OsThSi3 (100) [I4mm], 12.6 Å slab
functional: DFT-PBEsol
electronic density of states near the Fermi level (within about 0.2 eV): 0.429 states/eV per atom

γ-molybdenum monocarbide [P-6m2], vanadium-for-molybdenum substitution, substituted fraction x = 1/18
functional: SOGGA
electronic density of states near the Fermi level (within about 0.4 eV): 0.270 states/eV per atom

Al5Ni2La [Immm]
functional: SG4
electronic density of states near the Fermi level (within about 0.2 eV): 0.343 states/eV per atom

AlInTeS2 [Cm]
functional: r2SCAN+D3(BJ)-ATM
m_h* (harmonic average over directions): 0.524 mₑ
excess enthalpy over a mechanical mixture of Cmc21 InAlS3 and Cmc21 InAlTe3: 56.21 meV per atom

Ta8W [I4/mmm], (100) surface, 14.7 Å film
functional: DFT-PBEsol
surface energy γ: 2.78 J/m²

Ga5InAsSb5 [P3m1], point defect P(Sb) (site 1 of 5), substituted fraction x = 1/20
functional: DFT (r2SCAN)
a: 4.316 Å
lattice parameter c: 21.17 Å
average nearest-neighbor distance at the 4-coordinate dopant site: 2.460 Å
relative change in volume per atom: -1.408 %

MgNiO3 [Pnma]
functional: DFT-PBEsol
bulk elastic modulus: 195 GPa

MgZnSnO4 [Imma]
functional: DFT-PBEsol
atomic volume: 11.7 Å³/atom

In9Au3SrBa2 [Fmm2]
functional: vdW-DF2
electronic density of states near the Fermi level (within about 0.4 eV): 0.427 states/eV per atom

Y2Ni2Al3Ga [Cm]
functional: DFT (LDA)
remark: doubtful: it includes the strain energy of another functional's geometry
ΔH_f: -0.68 eV per atom

Zr4PtCu [P4/mmm]
functional: DFT-PBEsol
electronic density of states near the Fermi level (within about 0.4 eV): 0.724 states/eV per atom

PdSbF6 [Fm-3m], Pb substituting for Sb, 1 in 4
functional: MACE-MPA-0 (machine-learned potential)
substitutional energy: 0.82 eV